First-principles data

vacuum-separated Hf₀.₅Zr₀.₅O₂ (101) slab containing 8 cation planes and constructed from the non-centrosymmetric orthorhombic structure (space group Pca2_1), polar axis: c, ordering: alternate Hf/Zr planes, surface substitution: O → 2 F, count on each face: 1 per 37 Å² cell / HSE06 on r²SCAN+rVV10 geometries (remark: not checked against measurements; includes the effect of the field from its faces' net charge; the bare film is only metastable; it may have no barrier to the lower form; only metastable) / reaction energy ΔE_r of the pristine film with HF, releasing H₂O, per O replaced by 2 F (negative if favourable) -3.164 eV